Calculated properties

Task: estimate the r2SCAN+U result for W3MnRb8O16 (Pm, no. 6).
Answer: volumetric mass density 4.56 g/cc and energy relative to competing phases 12 meV/atom

Q: What does r2SCAN+rVV10 give for InHgAsSe (R3m, no. 160)?
A: The volumetric mass density is 6.83 g/cc, the energy relative to competing phases is 24 meV/atom and the atomization energy per atom is 2.61 eV atom⁻¹.

Task: estimate the r²SCAN result for Mg3YCa3LiSeS7 (Pm, no. 6).
Answer: volumetric mass density 2.65 g/cc, energy relative to competing phases 57 meV/atom and atomization energy per atom 4.52 eV atom⁻¹

Q: What does r²SCAN give for Nb3Ga4Na3N10 (P3m1, no. 156)?
A: The volumetric mass density is 5.42 g/cc, the energy relative to competing phases is 41 meV/atom, the atomization energy per atom is 4.91 eV atom⁻¹ and the density of states at the Fermi level is 0.08 per eV per atom.

Task: estimate the r²SCAN result for SnSc4BaSbTe4 (P2/m, no. 10).
Answer: volumetric mass density 5.04 g/cc, energy relative to competing phases 88 meV/atom, atomization energy per atom 4.30 eV atom⁻¹ and density of states at the Fermi level 0.25 per eV per atom

Task: estimate the r²SCAN result for Ca5Ge4 (Pnma, no. 62).
Answer: volumetric mass density 3.46 g/cc, energy relative to competing phases 37 meV/atom, atomization energy per atom 3.60 eV atom⁻¹ and density of states at the Fermi level 0.65 per eV per atom

Task: estimate the r²SCAN result for Zr6SiSb2 (Immm, no. 71).
Answer: volumetric mass density 6.99 g/cc, energy relative to competing phases 59 meV/atom, atomization energy per atom 5.63 eV atom⁻¹ and density of states at the Fermi level 0.71 per eV per atom

Task: estimate the r²SCAN result for Zr2GeO6 (C2/c, no. 15).
Answer: volumetric mass density 5.92 g/cc, energy relative to competing phases 32 meV/atom and atomization energy per atom 6.67 eV atom⁻¹

Q: What does r²SCAN give for Au3Zr6C4 (P6_3/mmc, no. 194)?
A: The volumetric mass density is 9.46 g/cc and the density of states at the Fermi level is 0.363 per eV per atom.

Q: What does GGA-PBEsol give for zirconium diantimonide (I4/mcm, no. 140)?
A: The volumetric mass density is 7.88 g/cc, the energy relative to competing phases is 22 meV/atom and the density of states at the Fermi level is 0.13 per eV per atom.

Q: What does r2SCAN+rVV10 give for PbAlCd2NbTi3C2 (R-3m, no. 166)?
A: The volumetric mass density is 7.32 g/cc, the energy relative to competing phases is 48 meV/atom, the atomization energy per atom is 5.18 eV atom⁻¹ and the density of states at the Fermi level is 0.34 per eV per atom.

Task: estimate the r²SCAN result for Ga2Ru (Fddd, no. 70).
Answer: volumetric mass density 9.51 g/cc, energy relative to competing phases -66 meV/atom and atomization energy per atom 4.43 eV atom⁻¹

Task: estimate the r²SCAN result for SnIrCl5 (P21).
Answer: volumetric mass density 3.86 g/cc, energy relative to competing phases 37 meV/atom and atomization energy per atom 3.31 eV atom⁻¹

Task: estimate the r²SCAN result for MnCo3Se2S6 (R-3, no. 148).
Answer: volumetric mass density 5.05 g/cc, energy relative to competing phases 66 meV/atom, atomization energy per atom 3.80 eV atom⁻¹ and density of states at the Fermi level 0.30 per eV per atom

Task: estimate the r²SCAN result for V7Al4O16 (R-3m, no. 166).
Answer: volumetric mass density 4.36 g/cc and atomization energy per atom 6.27 eV atom⁻¹

Q: What does r²SCAN give for SrYScO4 (Pnma)?
A: The volumetric mass density is 4.97 g/cc, the energy relative to competing phases is 28 meV/atom and the atomization energy per atom is 6.65 eV atom⁻¹.

Q: What does r²SCAN give for Be3Ac4O9 (R32, no. 155)?
A: The volumetric mass density is 8.02 g/cc, the energy relative to competing phases is 47 meV/atom and the atomization energy per atom is 6.51 eV atom⁻¹.

Task: estimate the r²SCAN result for Y6Hf12Ga4N9 (C2/m).
Answer: volumetric mass density 10.10 g/cc, energy relative to competing phases 22 meV/atom, atomization energy per atom 6.37 eV atom⁻¹ and density of states at the Fermi level 0.38 per eV per atom

Task: estimate the r²SCAN result for NbSn3Zr3GaTe4 (C2, no. 5).
Answer: volumetric mass density 7.74 g/cc, energy relative to competing phases 79 meV/atom, atomization energy per atom 4.40 eV atom⁻¹ and density of states at the Fermi level 0.31 per eV per atom

Task: estimate the r²SCAN result for RuPtGa2 (Fm-3m).
Answer: volumetric mass density 12.93 g/cc, atomization energy per atom 4.89 eV atom⁻¹ and density of states at the Fermi level 0.35 per eV per atom

Q: What does r2SCAN+rVV10 give for Be4MgSe2S3 (Imm2, no. 44)?
A: The volumetric mass density is 3.09 g/cc, the energy relative to competing phases is 58 meV/atom and the atomization energy per atom is 4.37 eV atom⁻¹.

Q: What does r²SCAN give for Pd2Ca3 (R-3, no. 148)?
A: The volumetric mass density is 4.28 g/cc, the energy relative to competing phases is -18 meV/atom, the atomization energy per atom is 3.51 eV atom⁻¹ and the density of states at the Fermi level is 0.37 per eV per atom.

Q: What does r²SCAN give for IrCaBa2O6 (Fm-3m, no. 225)?
A: The volumetric mass density is 6.83 g/cc, the energy relative to competing phases is -96 meV/atom and the atomization energy per atom is 5.43 eV atom⁻¹.

Task: estimate the r2SCAN+rVV10 result for GaHg2Ca4KC16 (P-3m1, no. 164).
Answer: volumetric mass density 3.91 g/cc, energy relative to competing phases 63 meV/atom, atomization energy per atom 5.88 eV atom⁻¹ and density of states at the Fermi level 0.26 per eV per atom

Q: What does r2SCAN+U give for NiRbO2 (I-42d, no. 122)?
A: The volumetric mass density is 4.56 g/cc and the energy relative to competing phases is 58 meV/atom.

Task: estimate the r²SCAN result for Pt2FeAl (Pmmn).
Answer: volumetric mass density 13.81 g/cc, energy relative to competing phases 40 meV/atom, atomization energy per atom 5.58 eV atom⁻¹ and density of states at the Fermi level 0.40 per eV per atom

Task: estimate the r²SCAN result for La3CBi (Cmmm, no. 65).
Answer: volumetric mass density 7.36 g/cc, energy relative to competing phases 22 meV/atom, atomization energy per atom 4.98 eV atom⁻¹ and density of states at the Fermi level 0.70 per eV per atom

Q: What does GGA-PBEsol give for GaCo16Nb16Ge15 (P-42m, no. 111)?
A: The volumetric mass density is 8.28 g/cc, the energy relative to competing phases is 11 meV/atom and the density of states at the Fermi level is 0.31 per eV per atom.

Q: What does r²SCAN give for Be12Co (I4/mmm, no. 139)?
A: The volumetric mass density is 2.67 g/cc, the energy relative to competing phases is 59 meV/atom, the atomization energy per atom is 3.88 eV atom⁻¹ and the density of states at the Fermi level is 0.15 per eV per atom.
Measurements on it find a density of 2.493 g/cm³ (X-ray density).

Q: What does r²SCAN give for AlAuY2O5 (P-6m2, no. 187)?
A: The volumetric mass density is 6.44 g/cc, the energy relative to competing phases is 93 meV/atom and the atomization energy per atom is 6.31 eV atom⁻¹.

Q: What does r²SCAN give for Ga3Mn5Ge2 (Cmcm, no. 63)?
A: The volumetric mass density is 6.84 g/cc, the energy relative to competing phases is 86 meV/atom, the atomization energy per atom is 3.36 eV atom⁻¹ and the density of states at the Fermi level is 0.63 per eV per atom.

Task: estimate the GGA-PBEsol result for TaRu2Sb (I4/mmm, no. 139).
Answer: volumetric mass density 13.30 g/cc, energy relative to competing phases 128 meV/atom and density of states at the Fermi level 0.39 per eV per atom